Calculated properties

Crystal & Case & Functional & Remark & Result \\
\hline
amorphous InGaZnO4 of low density (5.24 g/cm³) & O atom (bonded to 2 In and 1 Zn at 1.90 to 2.09 Å), defect-free, quenched sample 5 & HSE06 on r²SCAN geometries & such values missed their lab check; a learned potential made the glass & ¹⁷O NMR quadrupolar coupling parameter C_Q 4.72 MHz \\
C2H6 adsorbed on Cl-terminated Ge(100)-(2×1) with one Cl per dimer atom & coverage 0.78 per nm², intact & RPBE-D3//r²SCAN+rVV10 & not checked against measurements & E_ads (negative for stable adsorption) -0.17 eV \\
an isolated pair of neutral F and Ge atoms & lowest electronic state found, relative to the separate atoms & scalar-relativistic CCSD(T) & not checked against measurements & potential energy of interaction with the atoms 0.45 Å apart 784.0 eV; potential energy of interaction with the atoms 0.5 Å apart 573.0 eV; potential energy of interaction with the atoms 0.6 Å apart 325.3 eV; potential energy of interaction with the atoms 0.7 Å apart 196.1 eV; potential energy of interaction with the atoms 0.8 Å apart 118.0 eV; potential energy of interaction with the atoms 0.9 Å apart 67.39 eV \\
bare Ru(0001) & methoxo(methyl)bis(methylcyclopentadienyl)hafnium adsorbed on a full inhibitor layer of 3-hexyne (bound by hexyne → C6H9* + ½ H2; 3.2 per nm²), 1.57 nm² cell & transition-state theory on r²SCAN+rVV10 & not checked against measurements; with estimated vibrations & molecular desorption activation energy from the local Arrhenius slope at 250 °C 0.62 eV; log10 of the prefactor of molecular desorption in s⁻¹ at 250 °C 18.8; log10[k_des,mol (s⁻¹)] at 150 °C 11.3; log10[k_des,mol (s⁻¹)] at 250 °C 12.8 \\